Formula & Symmetry & Method & Result \\
\hline
AuCu4Mn & Pmmm & r2SCAN & Fermi-level density of states 0.33 per eV per atom \\
CrPdGeO6 & P42nm & r2SCAN & NN Ge–O separation 1.88 Å; NN Cr–O separation 1.90 Å; NN Pd–O separation 1.97 Å \\
BaGe3 & P63/mmc & r2SCAN & elastic stiffness C11 75.4 GPa; elastic stiffness C12 32.4 GPa; elastic stiffness C13 22.2 GPa; elastic stiffness C33 42.0 GPa; elastic stiffness C44 18.1 GPa \\
AlCr3C2 & P63/mmc & r2SCAN & average volume of chromium atoms by Bader partitioning 9.8 Å3; average volume of aluminum atoms by Bader partitioning 16.0 Å3; average volume of carbon atoms by Bader partitioning 10.0 Å3 \\
InK3I4 & Cmmm & r²SCAN+rVV10 & volume per atom 42.7 Å³/atom \\
SnCuCa & Pnma & r2SCAN & occupation n_3d per Cu atom 9.8; normalized first moment of the occupied Cu 3d projected density of states about E_F -3.00 eV; occupation n_5s per Sn atom 1.6; normalized first moment of the occupied Sn 5s projected density of states about E_F -7.41 eV; occupation n_5p per Sn atom 3.8; normalized first moment of the occupied Sn 5p projected density of states about E_F -2.21 eV \\
PuAgLi2Cl8 & P-1 & r²SCAN+U & occupation n_4d per Ag atom 9.5; Ag 4d-band center vs. VBM (occupied states) -3.16 eV; occupation n_6d per Pu atom 2.2; occupation n_5f per Pu atom 4.8; Pu 5f-band center vs. VBM (occupied states) -2.27 eV; occupation n_3p per Cl atom 5.4 \\
Al2Zn3Pd4 & C2/m & r2SCAN & formation energy -0.66 eV per atom \\
KAs2F7 & P21/c & HSE06 & calculated E_g 6.38 eV \\
Bi2Mg2La & P-3m1 & r²SCAN+rVV10 & B_0 48 GPa \\
RhLaSbO & P4/nmm & r2SCAN & average volume of lanthanum atoms by Bader partitioning 20.1 Å3; average volume of rhodium atoms by Bader partitioning 20.2 Å3; average volume of antimony atoms by Bader partitioning 26.7 Å3; average volume of oxygen atoms by Bader partitioning 13.7 Å3 \\
LiAg2IrF8 & P2/m & HSE06 & calculated E_g 0.63 eV \\
RbScVBr6 & P-31c & r²SCAN+U+rVV10 & occupation n_4p per Rb atom 6.0; Rb 4p-band center vs. VBM (occupied states) -10.59 eV; occupation n_3d per Sc atom 1.5; occupation n_3d per V atom 3.6; V 3d-band center vs. VBM (occupied states) -0.75 eV; occupation n_4p per Br atom 5.5 \\
ScYS & Pmmn & r2SCAN & NN Sc–S separation 2.55 Å; NN Y–S separation 2.71 Å \\
BiCu & Pmma & r²SCAN+rVV10 & formation energy 0.08 eV per atom \\
FeNd2BaS5 & I4/mcm & r2SCAN & total magnetization excluding 4f moments 0.00 μB per formula unit \\